DFT results

formula  symmetry  case  theory  remark  result
Mo3Nb2  No. 12  -1% [100] uniaxial strain  r2SCAN+D3(BJ)  -  density of states N(E) averaged over approximately EF ± 0.2 eV 0.521 states/eV per atom
PtVHfSe6  No. 156  -  r2SCAN meta-GGA  -  density of states N(E) averaged over approximately EF ± 0.2 eV 0.294 states/eV per atom; near-EF spin polarization 70.94 %; maximum local spin moment 1.612 μB
CdSnS3  R32  +4.5% shear strain between [0001] and [11-20]  GGA-PBEsol  doubtful: the k-mesh, or the interpolation on it, may be too coarse  density of states N(E) averaged over approximately EF ± 0.2 eV 0.015 states/eV per atom
TaWN2  Pmm2  +3% biaxial strain in the (100) plane  r2SCAN meta-GGA  -  density of states N(E) averaged over approximately EF ± 0.2 eV 0.403 states/eV per atom; average vF 4.814 10⁵ m/s
CoTa2  No. 140  -  PW91  -  density of states N(E) averaged over approximately EF ± 0.2 eV 0.875 states/eV per atom
Zn4Mn3W  No. 123  -  GGA-PBE  -  density of states N(E) averaged over approximately EF ± 0.2 eV 0.526 states/eV per atom; near-EF spin polarization -11.05 %; maximum local spin moment 3.117 μB
Pd5Ca  No. 191  -  GGA-PBEsol  -  density of states N(E) averaged over approximately EF ± 0.2 eV 0.835 states/eV per atom
Ni3PtGeSi3  No. 6  (001) in-plane biaxial strain of +1.5%, no out-of-plane cell relaxation  GGA-PBE  -  density of states N(E) averaged over approximately EF ± 0.2 eV 0.305 states/eV per atom; strain energy per atom 6.886 meV/atom; average in-plane normal stress (+ tensile, − compressive) 5.149 GPa